First-principles data

We ran r2SCAN meta-GGA on a free-standing 0.58 nm diameter [0001] nanowire of Ti [P63/mmc] (7 atoms per repeat) (remark: partly reconstructed from the ideal cut; a lower magnetic state may have been missed; magnetic here, unlike the bulk, perhaps spuriously) and found that its largest local magnetic moment on any atom is 1.60 Bohr magnetons, its algebraically smallest magnetic moment on any atom (largest moment defined as positive) is -1.26 Bohr magnetons and its net total of the atom-resolved magnetic moments (7-atom cell) is 1.62 Bohr magnetons. When a T-phase (P42/nmc) Hf$_{0.5}$Zr$_{0.5}$O$_2$ (101) film with 6 layers of metal ions and vacuum on both sides (Miller indices w.r.t. a = 3.6, b = 3.6, c = 5.2 Å, alternating Hf/Zr planes, clean, 1 V_O and 2 Sc_Hf per 45 Å², dopants in the outermost cation plane) is calculated with r2SCAN on r2SCAN+rVV10 geometries (remark: the same calculation in r2SCAN+rVV10 missed its lab check; the doped film is only metastable; the doped film is only metastable with the dopants in the middle; includes a rearrangement of a face with the dopants in the middle), the segregation energy from the film center, negative if favorable is -0.492 eV per Sc. We ran r2SCAN+rVV10 on a gain peak (mostly the wag of CH2 bonded to two C) in the infrared difference spectrum (after less before, reacting groups only, field normal to the surface, 20 cm-1 line width) of the step O-H* + O-Si(nPr)Cl2* → (O)2Si(nPr)Cl* + HCl (earlier: Si(nPr)Cl3 binds at O-H and loses Cl as HCl) on a-SiO$_2$ with 4.1 surface OH sites per nm² (1.5 nm² surface cell) (remark: such values missed their lab check in r2SCAN+rVV10; one small patch, and a learned potential made the glass; the product may have lower forms) and found that its harmonic wavenumber is 1368 cm^-1. When an indium-for-zinc substitution neighboring a nitrogen-for-oxygen substitution in wurtzite ZnO (charge +1, spin 1/2, about C1 symmetry, nucleus: O with 4 Zn at 1.97 to 1.99 Å, 3.14 Å from the atom with the most spin) is calculated with HSE06 hybrid DFT, the ¹⁷O HFC principal value A$_{ii}$ (lowest in magnitude) is -2.24 MHz, the ¹⁷O A-tensor eigenvalue of intermediate magnitude is -2.29 MHz, the ¹⁷O A-tensor eigenvalue of largest magnitude is -20.1 MHz and the core spin-polarisation contribution to A$_{iso}$(¹⁷O) is 4.95 MHz. We ran B3LYP-D4/C-PCM on the first transition state in the aqueous cleavage of the Si-O bond of Si(CH=CH2)(CH3)2-OSiH3 (a cluster model of a silylated oxide or low-k film) by OH⁻ (3 further explicit waters, etchant at 1 mol/L, associative path; at this point: Si-O forms) and found that its internuclear distance of the scissile Si–O bond to the leaving group is 1.734 Å, its imaginary-mode frequency ν$_i$ (magnitude) is 94 cm^-1, its internuclear distance of the nascent Si–O bond is 2.485 Å and its bond angle between the attacking and departing groups is 177 °. We ran rev-vdW-DF2 on the band of the symmetric C-H stretch of CH3 bonded to Si (3 modes per cell) at the reacting site after the step SiMe3(NMe2) → SiMe3* + NMe2* on adsorbate-free Ag(111) (1.2 nm² surface cell) (remark: the product may have lower forms) and found that its mean bond distance of the stretching bonds is 1.105 Å. When a helium interstitial defect in rutile SnO$_2$ (at the energy minimum of the migration path) is calculated with HSE06 hybrid DFT (remark: not checked against measurements), the P$_{min}$ (q = 0), lowest principal value of the elastic dipole tensor P$_{ij}$ (P > 0 for expansion) is 1.0 eV, the middle principal value of the elastic dipole tensor P$_{ij}$ at q = 0 (positive = expands the crystal) is 1.1 eV and the largest principal value of the elastic dipole tensor in charge state 0 (positive for lattice expansion) is 6.4 eV. When F$_2$* on rutile TiO$_2$(110) fluorinated with 5.2 on-top and 5.2 bridging F per nm² (undissociated, 0.87 molecules/nm²) is calculated with r2SCAN+rVV10 (remark: the surface is metastable, as it has a lower form; at best metastable, as a reacted form is lower in r2SCAN+rVV10), the shortest nonbonded F···Ti distance between adsorbate F and surface Ti is 3.65 Å and the largest F-F bond length change, adsorbed minus free molecule is 0.003 Å. We ran TASK on r2SCAN geometries on MgZnO$_2$ (Pmc2₁) with 3.12% Al on the Mg site, 6.6×10²⁰ Al atoms/cm³ (ordered alloy supercell, periodic charge-neutral doping, pristine r2SCAN lattice constants, SOC not included) (remark: not checked against measurements) and found that its ε$_F$ − ε$_c$ for the undoped host with a jellium background at matched electron concentration is 0.691 eV. When a (111) superlattice of perovskite SrZrO3 and BaZrO3 (3 and 1 cation planes in turn, stress-free, space group P21, pseudocubic axes a ≤ b ≤ c) is calculated with DFT-LDA (remark: the same calculation in r2SCAN+rVV10 missed its lab check; the cell is polar, so this may be a frozen ferroelectric's response), the frequency of the soft mode polarized along a is 118 cm^-1, the soft-mode wavenumber along b is 137 cm^-1, the c-axis soft-mode frequency is 137 cm^-1, the proportion of the ionic dielectric response along a arising from the soft phonon is 0.21, the Δε$_{soft}$/ε$_{ion}$ along b is 0.18 and the fraction of the c-axis ionic permittivity due to the soft mode is 0.18. We ran r2SCAN+rVV10 with HSE06 band edges on a boron-for-antimony substitution in BiSbTe$_3$ [P2/m] (atomically ordered alloy, growth limit most favourable to defect formation, boron and antimony chemical potentials of 0 and -0.33 eV, respectively, measured from the elements) (remark: an unsure finite-size correction; not checked against measurements) and found that its energy of formation for net charge 0 with the electron chemical potential at the VBM is 1.65 eV and its formation energy ΔE$_f$ with the Fermi level at the center of the bandgap is 1.65 eV. We ran HSE06 on r2SCAN geometries on an O atom (bonded to 4 In; 3.06 Å from the defect) at an O vacancy holding one H (charge +1; as H on metal; the missing O was bonded to 1 In, 2 Ga and 1 Zn; nearest metals Ga at 1.8 Å, Zn at 2.2 Å, In at 2.4 Å, Ga at 3.1 Å and Zn at 3.5 Å) in a-InGaZnO (In:Ga:Zn = 2:3:1) (remark: such values missed their lab check; a learned potential made the glass; includes a lasting rearrangement of the glass) and found that its ¹⁷O NMR quadrupolar coupling parameter C_Q is 1.17 MHz. When the band of the symmetric C-H stretch of CH3 bonded to Si (3 modes per cell) at the reacting site after the step S-H* + SiMe3(NMe2) → S-SiMe3* + HNMe2 on Ge(100)-(2×1), with one SH and one H on each dimer, and every SH on the same side of the row (1.3 nm² cell) is calculated with DFT (PBEsol) (remark: not checked against measurements; the product may have lower forms), the infrared intensity per cell for polarization perpendicular to the surface is 4.5 km/mol. When the band of the Ga-O stretch of O bonded to Ga and Si (one mode per cell) at the reacting site before the step O-SiH2(NEt2)* + H2O → O-SiH2(OH)* + HNEt2 (earlier: SiH2(NEt2)2 binds at O-H and loses NEt2 as HNEt2) on a-InGaZnO$_4$ with 6.9 surface OH sites per nm² (1.2 nm² surface cell) is calculated with DFT (PBEsol) (remark: one small patch, and a learned potential made the glass), the mean bond distance of the stretching bonds is 1.809 Å. We ran r2SCAN molecular dynamics on the recoil ejection of Cl from the surface of Mo(110), with half a layer of O in threefold hollows (2×1), then modified (added Cl: 7.2 per nm²) (kick along the outward normal to the Cl atom, which has 3 Cl-Mo bonds to the surface and is outermost, 1.12 nm² cell at 0 K) (remark: this method missed its lab check on differences between elements' cohesive energies; the fragment may still share charge with the slab where its flight was stopped; from the kinematics of one elastic head-on hit from behind, so not a sputtering threshold) and found that its lowest helium ion kinetic energy that can impart the threshold recoil is 8.86 eV, its lowest neon ion kinetic energy that can impart the threshold recoil is 3.49 eV, its lowest argon ion kinetic energy that can impart the threshold recoil is 3.24 eV, its lowest krypton ion kinetic energy that can impart the threshold recoil is 3.86 eV, its lowest xenon ion kinetic energy that can impart the threshold recoil is 4.82 eV and its electron energy at which the maximum energy transfer T$_{max}$ equals the threshold recoil energy is 49.8 keV. We ran r2SCAN + harmonic transition-state theory on O vacancy in the vicinity of the a-SiO$_2$/a-Hf$_{0.5}$Zr$_{0.5}$O$_2$ interface (5.6 Å into the amorphous Hf0.5Zr0.5O2 from interface 1, total charge +1, reaction: H in the O vacancy → the vacancy + H on a nearby anion) (remark: one path at one site in one model; an end point may not be fully relaxed; may include a change elsewhere in the stack; a lower spin state wasn't relaxed; only H's modes are counted; no tunnelling; not checked against measurements) and found that its forward kinetic isotope effect, k$_H$/k$_D$, at 125 °C is 1.8, its forward kinetic isotope effect, k$_H$/k$_D$, at 400 °C is 1.5, its k$_H$/k$_D$ for the reverse reaction at 125 °C is 3.7 and its k$_H$/k$_D$ for the reverse reaction at 400 °C is 2.2.